RPBE//rev-vdW-DF2 gives Ru(Me-amd)2(CO)2 adsorbed on Al-terminated RuAl(100) (Me-amd: N,N'-dimethylacetamidinate) (remark: the same calculation in rev-vdW-DF2 missed its lab check) an adsorption energy ΔE_ads (exothermic negative) of -0.07 eV and a formation energy E_f with respect to solid ruthenium and gaseous CH4, NH3, H2O and H2 of 15.18 eV.
rev-vdW-DF2//r²SCAN+rVV10 gives 2,4-dimethyl-1,3-pentadiene adsorbed on hydroxylated α-Al2O3(0001), with 15.3 bridging OH per nm² (0.73 intact molecules per nm²) (remark: not checked against measurements) an adsorbate binding energy Eb (more negative = stronger binding) of -0.68 eV.
RPBE-D3//r²SCAN+rVV10 gives atomic O adsorbed on amorphous SiO2 with 2.1 OSiMe3 and 2.1 OH per nm² (surface coverage 0.69 /nm²) (remark: not checked against measurements; distant slab atoms move, so it may depend on the cell's size; one small patch, and a learned potential made the glass; the surface is metastable, as it has a lower form; at best metastable, as a reacted form is lower in r2SCAN+rVV10; a bond of the surface opens) an adsorbate binding energy Eb (more negative = stronger binding) of -1.84 eV and an adsorption energy relative to ½ O2 of 1.06 eV.
RPA+rSE@PBEsol//r²SCAN+rVV10 predicts that H2O on Ge(100)(2×1) with a single OH and a single H on each dimer, the OH groups aligned on one side of the row (0.78 intact molecules per nm²) (remark: not checked against measurements) has an adsorbate binding energy Eb (more negative = stronger binding) of -0.69 eV.
ωB97M-V//r²SCAN+rVV10 gives XeF2 adsorbed on silicon (100)-(2×1) terminated with one F per dimer atom (0.85 intact molecules per nm²) (remark: not checked against measurements; at best metastable, as a reacted form is lower in r2SCAN+rVV10) an adsorbate binding energy Eb (more negative = stronger binding) of -0.73 eV.
ωB97M-V//r²SCAN+rVV10 gives SiMe2(NMe2)2 adsorbed on β-Si3N4(0001) with 6.0 F and 6.0 NH per nm² (0.67 intact molecules per nm²) (remark: not checked against measurements) an adsorbate binding energy Eb (more negative = stronger binding) of -0.59 eV.
RPBE-D3//r²SCAN+rVV10 gives atomic F adsorbed on hydroxylated wurtzite ZnO(10-10), with 3.0 terminal OH, 3.0 bridging OH and 3.0 H2O per nm² (coverage 0.75 per nm²) (remark: not checked against measurements; a self-trapped state could be lower; the gap nearly closes, so it's sensitive to the cell and method) an adsorbate binding energy Eb (more negative = stronger binding) of -1.92 eV and an adsorption energy relative to ½ F2 of -0.94 eV.
r²SCAN+rVV10 predicts that acetone adsorbed on bare cubic TaN(100), distorted (0.65 intact molecules per nm²) (remark: this method missed its lab check; the thin slab distorts; the surface is metastable, as it has a lower form) has an adsorbate binding energy Eb (more negative = stronger binding) of -2.38 eV.
rev-vdW-DF2 predicts that Rh(EtCp)(chd) adsorbed on Rh(211) (chd: 1,3-cyclohexadiene) (remark: this method missed its lab check) has an adsorption energy ΔE_ads (exothermic negative) of -3.63 eV and a ΔEf (vs. Rh(s), CH4(g), H2(g)) of 10.09 eV.
vdW-DF2 predicts that Hf(NEtMe)4 adsorbed on bare NiSi(010), in the setting Pnma, whose b is the shortest axis (0.44 intact molecules per nm²) (remark: not checked against measurements; the thin slab distorts; the surface is metastable, as it has a lower form) has an adsorbate binding energy Eb (more negative = stronger binding) of -0.81 eV.
HSE06-D3//r²SCAN+rVV10 gives N2H4 adsorbed on chlorinated rutile TiO2(110), with 2.6 terminal Cl and 2.6 bridging Cl per nm² (coverage 0.87 per nm², intact) (remark: not checked against measurements; depends on the slab's thickness) an adsorbate binding energy Eb (more negative = stronger binding) of -2.23 eV.
rev-vdW-DF2 predicts that BCl3 on an otherwise clean Ni(111) surface (1.20 intact molecules per nm²) (remark: the same calculation in r2SCAN+rVV10 missed its lab check; at best metastable, as a reacted form is lower in r2SCAN+rVV10) has an adsorbate binding energy Eb (more negative = stronger binding) of -1.15 eV.
RPA@PBEsol//r²SCAN+rVV10 gives H2S on an otherwise clean Cu(111) surface (1.14 intact molecules per nm²) (remark: this method missed its lab check) an adsorbate binding energy Eb (more negative = stronger binding) of -0.31 eV.
optB88-vdW//rev-vdW-DF2 predicts that PH3(ads) on PtSi(011) (b < a < c setting) with outermost Si layer (remark: the same calculation in rev-vdW-DF2 missed its lab check) has an adsorption energy ΔE_ads (exothermic negative) of -0.75 eV.
rev-vdW-DF2 predicts that HNEt2 adsorbed on bare Co(0001) (1.19 intact molecules per nm²) (remark: the same calculation in r2SCAN+rVV10 missed its lab check) has an adsorbate binding energy Eb (more negative = stronger binding) of -1.11 eV.
RPBE//rev-vdW-DF2 predicts that a cyclo[C(CCH2)CHCHCHCH] adsorbate on Ni-terminated Ni2Si(100) in the δ phase (setting with b < a < c) (remark: the same calculation in rev-vdW-DF2 missed its lab check) has an adsorption energy ΔE_ads (exothermic negative) of -1.36 eV and an energy of formation from CH4(g) and H2(g) of 9.48 eV.
rev-vdW-DF2//r²SCAN+rVV10 gives NH2 adsorbed on the clean α-MoO3(010) surface (0.77 intact molecules per nm²) (remark: not checked against measurements) an adsorbate binding energy Eb (more negative = stronger binding) of -1.26 eV.
rev-vdW-DF2//r²SCAN+rVV10 gives TiI4 adsorbed on Si0.5Ge0.5(100)-(2×1), with one H on each dimer atom (coverage 0.82 per nm², intact) (remark: not checked against measurements; one random arrangement of the alloy) an adsorbate binding energy Eb (more negative = stronger binding) of -0.46 eV.
rev-vdW-DF2 predicts that SiH4 on Co/Si-terminated CoSi(100) with 20.5 preadsorbed Co atoms/nm² (simulation cell of 1.17 nm² in the surface plane) (remark: this method missed its lab check on clean surfaces; it may split as it lands) has an adsorption energy ΔE_ads (exothermic negative) of -1.71 eV.
RPA+rSE@PBEsol//r²SCAN+rVV10 predicts that the O adatom on hydroxylated monoclinic ZrO2(-111) with 4.5 bridging OH per nm² (surface coverage 0.75 /nm²) (remark: not checked against measurements; a bond of the surface opens) has an adsorbate binding energy Eb (more negative = stronger binding) of -2.58 eV.
r²SCAN+rVV10//rev-vdW-DF2 gives Mo(CO)6 adsorbed on Si-terminated tetragonal MoSi2(112) precovered with 15.7 Si per nm² (1.65 nm² cell) (remark: the same calculation in rev-vdW-DF2 missed its lab check on clean surfaces; the surface itself rearranges; the layer rearranges into a lower form than its reference; the search may have missed a lower arrangement of the layer; the layer is metastable) an adsorption energy ΔE_ads (exothermic negative) of -1.09 eV.
r²SCAN+rVV10 predicts that XeF2 adsorbed on fluorinated monoclinic HfO2(-111), with 18.3 F per nm² (coverage 0.76 per nm², intact) (remark: not checked against measurements; the surface is metastable, as it has a lower form; a bond of the surface opens) has an adsorbate binding energy Eb (more negative = stronger binding) of -0.99 eV.
r²SCAN+rVV10 predicts that GeCl4 adsorbed on bare NiAl(110) (coverage 1.08 per nm², intact) (remark: this method missed its lab check; at best metastable, as a reacted form is lower in r2SCAN+rVV10) has an adsorbate binding energy Eb (more negative = stronger binding) of -0.40 eV.
ωB97M-V//r²SCAN+rVV10 gives AlMe3 adsorbed on GaAs(110), with one OH on each top Ga and one H on each top As (0.74 intact molecules per nm²) (remark: not checked against measurements; counts from the monomer, though the vapour can be largely dimers; the surface is metastable, as it has a lower form; at best metastable, as a reacted form is lower in r2SCAN+rVV10) an adsorbate binding energy Eb (more negative = stronger binding) of -1.56 eV.
rev-vdW-DF2//r²SCAN+rVV10 gives EtSH adsorbed on a free monolayer of WS2 (coverage 0.72 per nm², intact) (remark: not checked against measurements) an adsorbate binding energy Eb (more negative = stronger binding) of -0.33 eV.
r²SCAN+rVV10 predicts that SiMe3(NHSiMe3) adsorbed on TiN(111), with a full layer of NH in the places of the next N (0.68 intact molecules per nm²) (remark: not checked against measurements; an idealized termination) has an adsorbate binding energy Eb (more negative = stronger binding) of -0.73 eV.
rev-vdW-DF2 predicts that SiH3(NMe2) adsorbed on Ir(111), with a quarter layer of O in fcc hollows (2×2) (0.98 intact molecules per nm²) (remark: not checked against measurements; at best metastable, as a reacted form is lower in r2SCAN+rVV10) has an adsorbate binding energy Eb (more negative = stronger binding) of -1.18 eV.
rev-vdW-DF2 predicts that atomic F adsorbed on Si-terminated C54-TiSi2(111) (remark: this method missed its lab check) has an adsorption energy ΔE_ads (exothermic negative) of -5.02 eV and an energy of formation from HF(g) and H2(g) of -1.13 eV.
optB88-vdW//rev-vdW-DF2 gives H2 adsorbed on Ru(0001) precovered with 0.6 cymene per nm² (1.59 nm² cell, cymene: p-cymene) (remark: the same calculation in rev-vdW-DF2 missed its lab check on clean surfaces) an adsorption energy ΔE_ads (exothermic negative) of -0.40 eV.
RPBE-D3//r²SCAN+rVV10 predicts that Hf(NEtMe)4 adsorbed on 4H-SiC(0001), with one H on each top Si atom (0.64 intact molecules per nm²) (remark: not checked against measurements) has an adsorbate binding energy Eb (more negative = stronger binding) of -0.66 eV.
rev-vdW-DF2 gives adsorbed Al(CH3)2Cl on Al/Sc-terminated Al3Sc(111) (remark: this method missed its lab check; some starts fell apart, so it may be short-lived) an adsorption energy ΔE_ads (exothermic negative) of -1.43 eV and a formation energy ΔEf with respect to solid aluminum and gaseous CH4, HCl and H2 of -1.29 eV.
optB88-vdW//rev-vdW-DF2 predicts that Cu(acac)2 adsorbed on Al-terminated θ-CuAl2(001) precovered with 15.9 Al per nm² (1.83 nm² cell, acac: acetylacetonate) (remark: the same calculation in rev-vdW-DF2 missed its lab check on clean surfaces; a bond is so stretched that an adsorbate may be little more than its pieces; an adsorbed state may be short-lived; it may split as it lands) has an adsorption energy ΔE_ads (exothermic negative) of -4.52 eV and a ΔE_ads relative to the clean surface (positive = weaker adsorption) of 0.19 eV.